DFT results

We ran r²SCAN on Sr3(BO3)2 (space group R-3c) and found that its modulus of rigidity (G) is 21 GPa and its Young modulus is 57 GPa.

When Cd$_{3}$Zr$_{2}$ (space group I4/mmm, #139) is calculated with r²SCAN, the modulus of rigidity (G) is 44 GPa and the Young modulus is 114 GPa.

When Bi$_{2}$Pb$_{2}$La (space group Cmcm, #63) is calculated with r²SCAN+rVV10, the modulus of rigidity (G) is 16 GPa and the Young modulus is 43 GPa.

We ran r²SCAN+rVV10 on Zn$_{2}$CdMgSe$_{4}$ (space group I$\bar{4}$2m, #121) and found that its modulus of rigidity (G) is 21 GPa and its Young modulus is 56 GPa.

When Co$_{3}$MnGe$_{2}$ (space group P$\bar{3}$m1, #164) is calculated with r²SCAN, the modulus of rigidity (G) is 87 GPa and the Young modulus is 227 GPa.

We ran r²SCAN+rVV10 on NaMnAsO4 (space group Pnma) and found that its modulus of rigidity (G) is 39 GPa and its Young modulus is 103 GPa.

We ran r²SCAN on MoSc$_{15}$Bi$_{16}$O$_{48}$ (space group R3, #146) and found that its modulus of rigidity (G) is 42 GPa and its Young modulus is 108 GPa.

When AlCu$_{3}$Se$_{4}$ (space group I$\bar{4}$2m, #121) is calculated with r²SCAN+rVV10, the modulus of rigidity (G) is 18 GPa and the Young modulus is 49 GPa.

When Gd3AlO6 (space group Cmc21) is calculated with r²SCAN+rVV10, the modulus of rigidity (G) is 66 GPa and the Young modulus is 173 GPa.

We ran r²SCAN on Pd$_{5}$S$_{8}$ (space group F$\bar{4}$3m, #216) and found that its modulus of rigidity (G) is 25 GPa and its Young modulus is 67 GPa.

We ran r²SCAN+rVV10 on InZn$_{2}$AgS$_{4}$ (space group I$\bar{4}$, #82) and found that its modulus of rigidity (G) is 23 GPa and its Young modulus is 63 GPa.

We ran r²SCAN+rVV10 on ScLi$_{3}$I$_{6}$ (space group C2, #5) and found that its modulus of rigidity (G) is 11 GPa and its Young modulus is 27 GPa.